* TiMo$_{4}$ (R-3m), (0001) facet, 18.1 Å film: HSE06 (remark: doubtful: it includes the strain energy of another functional's geometry) E$_{surf}$ 3.1 J/m2